Simulation summary

* gallium(III) arsenide (GaAs) in F-43m, cubic, arsenic on the gallium sublattice at the Ga-core Lomer dislocation, Burgers vector 1/2⟨110⟩, line along ⟨110⟩, glide plane (001), core structure: 5/7 ring, one defect per 16.0 Å of line: DFT (r2SCAN) (remark: not checked against measurements; the crystal between the cell's cores is strongly sheared) charge transition level ε(+2/+1) in the bulk, relative to the VBM 0.22 eV, charge transition level ε(+1/0) in the bulk, relative to the VBM 0.61 eV
* silicon carbide (SiC) in F-43m, cubic, B_Si at the C core of the 30° Shockley partial dislocation, Burgers vector 1/6⟨112⟩, line along ⟨110⟩, glide plane (111), core structure: glide set, with its core atoms paired along the line, one defect per 12.3 Å of line: DFT (r2SCAN) (remark: not checked against measurements) charge transition level ε(+1/0) in the bulk, relative to the VBM 0.01 eV, charge transition level ε(0/-1) in the bulk, relative to the VBM 0.13 eV